vacancy-ordered double perovskite cesium hexabromopalladate(IV) (Fm-3m)
functional: vdW-DF-cx
net moment: 0.00 μB per atom